{"formula": "Ge4SeS3", "sg": "P-1", "case": "Si on Se's site, an ordered alloy", "xc": "r2SCAN+rVV10", "Bader charge on Si for defect charge state q = +4 [e]": 1.25, "Bader charge on Si for defect charge state q = +2 [e]": 0.95, "Bader charge on Si for defect charge state q = +1 [e]": 0.50, "Bader charge on Si for defect charge state q = 0 [e]": 0.01, "Bader charge on Si for defect charge state q = -2 [e]": -0.11}